Simulation summary

r²SCAN+rVV10 predicts that the reaction In-O + H2S → In-SH + H-O of one molecule with one In-O bond in amorphous InGaZnO4 (at one 2.19 Å bond picked as typical, with the attacked In bonded to 6 O, and the leaving O to 4 In at angles of 108°, 112° and 139° to the bond, with the molecule beside it, before it reacts) (remark: a learned potential made the glass; other bonds change too) has a Bader charge of the attacked In of 1.95 e, a Bader charge of the leaving O of -1.27 e, a Bader charge of the molecule's S of -0.12 e and a Bader charge of the transferred H of 0.15 e.

ωB97X-D3(BJ) predicts that an intermediate of the gas-phase reaction MoO2Br2 + Si(OH)3(Si(OH)3) → MoO2(Si(OH)3)Br + SiBr(OH)3 (singlet, whose only reacting bonds are the old Si-Si and the new Si-Br, off the path; second reactant: a molecular model of an oxygen vacancy, which is an Si-Si bond; surface modeled: silica) has a Si-Br distance (bond that the reaction forms) of 2.40 Å and a Si-Br Mayer bond order (bond that the reaction forms) of 0.83.

r²SCAN+rVV10//rev-vdW-DF2 predicts that CHCHCCHCHCHCO* → CHCHCHCCHCH* + CO* on Rh(100) (remark: the same calculation in rev-vdW-DF2 missed its lab check) has an activation barrier from the adsorbed reactant of 0.98 eV.

LC-ωPBE-D3(BJ)/SMD//B3LYP-D4 predicts that water-driven Si-H bond cleavage of the silicon native oxide model Si(OSiH3)2(SiH3)-H in aqueous solution with H3PO4 assisting (3 additional explicit water molecules, 1 M etchant, associative mechanism) (remark: this method missed its lab check) has a Gibbs energy barrier at 25 °C (largest rise from the reactants or any minimum reached first) of 101.0 kJ/mol and a log10 of the Eyring rate per bond in s⁻¹ (25 °C, 1 mol/L of etchant) of -4.9.

GGA-PBEsol gives randomly distributed substitutional F on Al sites in cubic Al (Fm-3m, cubic) (12.0 for every 100 atomic sites of the perfect crystal) (remark: the lattice partly rebuilt itself on relaxing) a density of 2.63 g/cm³ and a volume change from the perfect crystal with as many sites (uncertain by 0.5 points or more) of 1.5 %.

r²SCAN on HSE06 geometries predicts that the scandium–boron complex (Sc_Al–B_Al) in wurtzite AlN (q = -1, S = 1/2, approximately C1 symmetry) has a net spin on all the Al atoms of 0.34 electrons, a net spin on all the B atoms of 0.03 electrons, a net spin on all the N atoms of 0.30 electrons and a net spin on all the Sc atoms of 0.33 electrons.

r²SCAN molecular dynamics gives one impact of a neutral 25 eV Ar atom on α-quartz SiO2(0001) with 9.7 geminal silanols per nm², after adding 2.8 HCl per nm² (incident along the normal, aimed at a point 0.1 Å from the highest Si atom, on a line that passes 1.83 Å from H 1.2 Å above the top and 1.46 Å from H 0.7 Å above the top, slab at 0 K) (remark: one trajectory, not a mean) a greatest depth of the Ar (below the host's highest atom, negative above it) of -0.20 Å, a closest approach of the projectile to any Cl atom of 2.57 Å, a closest approach of the projectile to any H atom of 1.90 Å, a closest approach of the projectile to any O atom of 1.84 Å and a closest approach of the projectile to any Si atom of 1.70 Å.

collision-limit rate theory on ωB97M-V//ωB97X-D3(BJ) predicts that the gas-phase ligand exchange Co(tmeda)Cl2 + SiH3N(CH3)2 → Co(N(CH3)2)(tmeda)Cl + SiH3Cl (tmeda: tetramethylethylenediamine) (remark: not checked against measurements; no saddle was found, and the real rate may be far lower) has a log10 of an upper bound on the reaction probability per collision (100 °C, high-pressure limit) of -13.9, a log10 of an upper bound on the reaction probability per collision (200 °C, high-pressure limit) of -11.2, a log10 of an upper bound on the reaction probability per collision (300 °C, high-pressure limit) of -9.4 and a log10 of an upper bound on the reaction probability per collision (400 °C, high-pressure limit) of -8.1.

r²SCAN+rVV10 gives a lone molybdenum adatom at a close-packed step on Mo(110) whose edge has copper in every second site (remark: this method missed its lab check on barriers; the adatom is metastable, as it's lower once it enters or rearranges the surface; the slab's magnetism may be an artefact; the added element's arrangement is assumed) a barrier for descending the step by exchange, from its upper edge of 0.411 eV and a Ehrlich-Schwoebel barrier by exchange (descent saddle less terrace saddle) of 0.345 eV.

PBEsol on r²SCAN geometries gives substitutional niobium on the rhodium site (Nb_Rh) in orthorhombic rhodium silicide (RhSi) (Pnma, orthorhombic) (chemical-potential range limited by precipitation of the pure elements or by vacancies forming spontaneously, without other compounds as competing phases) (remark: not checked against measurements; may not be converged with the cell's size) a solution energy (Rh-rich, Nb from bulk Nb) of 1.98 eV and a solution energy (Si-rich, Nb from bulk Nb) of 0.21 eV.

r²SCAN with a full core hole gives an O atom (neighbours Zn at 1.98 Å (which has 4 O), Zn at 2.04 Å (4 O), Zn at 2.06 Å (4 O), In at 2.17 Å (6 O)) in amorphous oxide of In and Zn in the atomic ratio 1:2 (defect-free, melt-quenched sample 7, broadened by 1 eV, energy scale aligned to the experimental peak of ZnO) (remark: not checked against measurements; a learned potential made the glass) a peak cross-section of the O K-edge absorption (1st of 3 peaks) of 0.94 Mb, a peak cross-section of the O K-edge absorption (2nd of 3 peaks) of 1.04 Mb and a peak cross-section of the O K-edge absorption (3rd of 3 peaks) of 0.45 Mb.

r²SCAN predicts that interstitial N at the core of the basal 30° Shockley partial dislocation with C core atoms in hexagonal SiC (P63mc, hexagonal) (4H polytype, Burgers vector 1/3⟨1-100⟩, line along ⟨11-20⟩, glide plane (0001), core structure: glide set, with its core atoms paired along the line, one defect per 12.3 Å of line) (remark: this method missed its lab check in Si; the core shifts or is rebuilt, so it depends on the defects' spacing) has a binding energy to the dislocation (positive if they attract, Fermi level at mid-gap, charge +1 at the core and 0 in the bulk) of 3.27 eV, a binding energy to the dislocation (positive if they attract, charge +1) of 4.00 eV, a binding energy to the dislocation (positive if they attract, charge 0) of 3.27 eV and a binding energy to the dislocation (positive if they attract, charge -1) of 3.64 eV.

harmonic transition-state theory on optB88-vdW//rev-vdW-DF2 predicts that the reaction CH3N(CH)CH3* → CH3N(CH)CH2* + H* on Al/Ru-terminated RuAl(110) (remark: the same calculation in rev-vdW-DF2 missed its lab check on barriers) has a log10 of the forward rate constant in s⁻¹ (200 °C) of 6.8, a log10 of the forward rate constant in s⁻¹ (300 °C) of 8.0, a log10 of the forward rate constant in s⁻¹ (400 °C) of 8.9 and a log10 of the backward rate constant in s⁻¹ (300 °C, per site at unit coverages) of 6.0.

DD-r²SCAN gives the vacancy–tungsten complex (V_O–W_Hf) in monoclinic HfO2 (O site surrounded by 4 Hf atoms averaging 2.20 Å away, m_tot(q = +1) = 1 μB, m_tot(q = 0) = 2 μB) (remark: the host also self-traps holes; such values missed their lab check) an emission width at 0 K (hole capture at charge 0) of 0.49 eV.

rev-vdW-DF2 predicts that an adlayer of atomic Cu on Al/Cu-terminated η2-CuAl(001) (axes b < c < a) (slab cell with a surface area of 1.23 nm²) has a work function (23.5 per nm²) of 4.61 eV and a mean Bader charge per adsorbate (23.5 per nm²) of -0.21 e.

rev-vdW-DF2 gives the band of the antisymmetric N-H stretch of hydrogen-bonded NH2 bonded to Si (one mode per cell) at the reacting site after the step N-H* + Ru(EtCp)(dmpd) → N-Ru(EtCp)* + Hdmpd (dmpd = 2,4-dimethylpentadienyl) on β-Si3N4(0001) covered with NH2 (6.0 nm⁻²) and NH (6.0 nm⁻²) (1.5 nm² per periodic cell) (remark: the product may have lower forms) a mean length of the stretching bonds of 1.021 Å.

PBEsol ΔSCF on r²SCAN geometries gives Ca on Ga's site next to interstitial Be in wurtzite GaN (P63mc) (charge +1, atom: Be with 3 N at 1.59 to 1.67 Å and 5 Ga at 2.21 to 2.53 Å, part of the defect) (remark: such values missed their lab check, which had only other elements) a core-level Be 1s binding-energy shift (relative to Be on Ga's site at charge -1) of 1.81 eV.

ωB97M-V/SMD//B3LYP-D4 predicts that the third transition state in the aqueous cleavage of the Si-Ge bond of SiH(OH)2-GeH3 (a cluster model of SiGe) by F⁻ with NH4⁺ (3 further explicit waters, etchant at 1 mol/L, its parts already together, associative path; at this point: H transfer) has an intrinsic atomic orbital charge on the central Si of 1.71 e and an intrinsic atomic orbital charge on the leaving Ge of -0.13 e.

LC-ωPBE gives a threefold-coordinated Si atom with one dangling bond and three Si neighbours, near the interface between SiO2 and Si(001) (model no. 3) (0.8 Å into the Si from interface 2, total charge 0, reaction: Si• + HCl → Si-Cl + H) (remark: one path at one site in one model; the start was held apart, and is no minimum; the released atom ends up bonded, not free; may include a change elsewhere in the stack; not checked against measurements) a forward barrier of 0.50 eV and a reaction energy (final less initial state) of -0.56 eV.

dielectric-dependent r²SCAN hybrid on r²SCAN geometries gives Cu_i at the Ga core of the perfect 60° dislocation in cubic gallium arsenide (GaAs) (F-43m, cubic) (Burgers vector 1/2⟨110⟩, line along ⟨110⟩, glide plane (111), core structure: glide set, with a 5/7 ring and a single period, one defect per 16.0 Å of line) (remark: the same calculation in r2SCAN missed its lab check in Si; includes the potential of a charged line, which depends on the cell) a binding energy to the dislocation (positive if they attract, Fermi level at mid-gap, charge -1 at the core and +1 in the bulk) of 0.53 eV.

r²SCAN predicts that an O atom (bonded to 4 Zn; 3.86 Å from the defect) at interstitial H (charge -1; as a hydroxyl; nearest metals Zn at 2.5 Å, Zn at 2.5 Å, Zn at 2.8 Å, Zn at 2.9 Å and Ga at 3.0 Å) in amorphous Ga-Zn oxide (Ga:Zn = 1:5) (remark: not checked against measurements; a learned potential made the glass; metals trap two of the electrons, and in HSE06 such forms are almost never as stable as charge +1; includes a lasting rearrangement of the glass; without the cell's charged background, about 0.2 eV higher per unit of positive charge; with the core hole its sign may differ) has an initial-state O 1s binding-energy shift (relative to its element's mean in the defect-free film) of 0.39 eV and an initial-state O 1s binding-energy shift (relative to the same atom without the defect) of 0.13 eV.

HSE06 on r²SCAN geometries predicts that an O atom (bonded to 2 In and 1 Zn; 3.23 Å from the defect) at interstitial H (charge -1; as H on metal; nearest metals In at 1.8 Å, Zn at 2.2 Å, Zn at 2.5 Å, In at 2.7 Å and In at 3.0 Å) in amorphous oxide of In and Zn in the atomic ratio 2:1 (remark: such values missed their lab check; a learned potential made the glass; usually not the lowest form at this charge; includes a lasting rearrangement of the glass) has a quadrupole coupling C_Q of ¹⁷O of 5.42 MHz.

harmonic transition-state theory on optB88-vdW//rev-vdW-DF2 gives the reaction WCl6* → WCl5* + Cl* on Si-terminated tetragonal WSi2(112) precovered with 14.5 Si per nm² (1.24 nm² cell) (remark: the same calculation in rev-vdW-DF2 missed its lab check on clean surfaces' barriers; the layer rearranges into a lower form than its reference; an adsorbed state may be short-lived; the search may have missed a lower arrangement of the layer) a log10 of the forward rate constant in s⁻¹ (200 °C) of 11.9, a log10 of the forward rate constant in s⁻¹ (300 °C) of 12.0 and a log10 of the forward rate constant in s⁻¹ (400 °C) of 12.1.

r²SCAN predicts that magnesium at the coincidence-lattice interface of molybdenum (110) with the tantalum-terminated (0001) face of WC-type TaN (areal solute density 1/1.05 nm⁻², commensurate 15:14 surface cells, θ = 0.4°, ε(TaN) = 1.4%, -0.7%) (remark: not checked against measurements; an idealized interface, with no sites tried inside the TaN; the host has moments that may be an artifact) has a free-surface segregation energy from a substitutional site in bulk Mo (negative if bound) (solute on the TaN fracture surface) of -1.62 eV.